We ran HSE06 on an O vacancy near the interface of SiO2 on the polar faces of 4H-SiC (model 3) (1.7 Å into amorphous SiO2 from interface 2 (C face, (000-1), of 4H-SiC), site bonded to 2 Si) (remark: one site in one model; shallow levels aren't counted) and found that its thermodynamically stable charge state over the entire 4H-SiC band gap is 0.00 e.